Within PBEsol, Fe2PdMnCo5 in Cm, monoclinic (remark: doubtful) is found to have a mean density of states in a window of roughly ±0.4 eV centred on EF of 1.243 states/eV per atom, a spin polarization near the Fermi level of -30.63 %, a highest spin moment of any atom of 2.521 μB and an energy relative to the composition-weighted average of Fe2PdMn6 and Fe2PdCo6 in their C2/m forms of 10.12 meV atom⁻¹. A neutral hafnium-on-zirconium antisite defect (site 2 of 2) in HfZr2TaSe8 in P2/m, monoclinic (periodic cell with 24 atoms) was studied in r²SCAN+rVV10, where its mean density of states in a window of roughly ±0.4 eV centred on EF equals 0.297 states/eV per atom. A manganese atom occupying a molybdenum lattice site (site 6 of 7) in Nb3Mo13 in Amm2, orthorhombic (1 in every 26 substituted) was studied in OFR2, where its mean density of states in a window of roughly ±0.4 eV centred on EF equals 0.594 states/eV per atom. Al substituting for Co in Co2AuTe4 in I41/amd (1 in 8) was studied in HSE06, where its mean density of states in a window of roughly ±0.4 eV centred on EF equals 0.300 states/eV per atom. Within HSE06, a neutral Si vacancy in Cu2SiTe4 in I-42m (35-atom cell) is found to have a mean density of states in a window of roughly ±0.4 eV centred on EF of 0.552 states/eV per atom. Within LDA, HfZrNi3 in Cmc21, orthorhombic is found to have a mean density of states in a window of roughly ±0.4 eV centred on EF of 0.982 states/eV per atom. LaRh2CoGa4 in R-3m was studied in PBEsol, where its mean density of states in a window of roughly ±0.4 eV centred on EF equals 0.481 states/eV per atom. An arsenic atom occupying a silicon lattice site (site 2 of 7) in Si7C in Pm, monoclinic (1 in every 28 substituted) was studied in HISS, where its mean density of states in a window of roughly ±0.4 eV centred on EF equals 0.112 states/eV per atom. InCu3O2 in Ibam was studied in AM05+U, where its mean density of states in a window of roughly ±0.4 eV centred on EF equals 0.098 states/eV per atom. V3S4 in P63/m, hexagonal was studied in revTPSS, where its mean density of states in a window of roughly ±0.4 eV centred on EF equals 0.553 states/eV per atom. Within HSE03, Ti3Ta2NbRu6 in I4/mmm, tetragonal is found to have a mean density of states in a window of roughly ±0.4 eV centred on EF of 0.809 states/eV per atom. A neutral H interstitial in Sc4Pt2AuAg in R-3m (32-atom cell) was studied in r²SCAN+SOC, where its mean density of states in a window of roughly ±0.4 eV centred on EF equals 0.616 states/eV per atom. Within r²SCAN+rVV10, a gold atom occupying an aluminum lattice site in 211 MAX phase Nb2AlC (1 in every 8 substituted) is found to have a mean density of states in a window of roughly ±0.4 eV centred on EF of 0.391 states/eV per atom. A silver atom occupying an iridium lattice site (next to 4 Ir and 8 Ta) in Ta3WIr4 in Pmmm, orthorhombic (1 in every 16 substituted) was studied in PBEsol, where its mean density of states in a window of roughly ±0.4 eV centred on EF equals 0.625 states/eV per atom. Within LDA, Fe3CoRh4As8 in Cm, monoclinic is found to have a mean density of states in a window of roughly ±0.4 eV centred on EF of 0.496 states/eV per atom. Within PBEsol, a neutral germanium-on-silicon antisite defect in Ti2SiGe in Pmmm, orthorhombic (periodic cell with 32 atoms) is found to have a mean density of states in a window of roughly ±0.4 eV centred on EF of 0.629 states/eV per atom.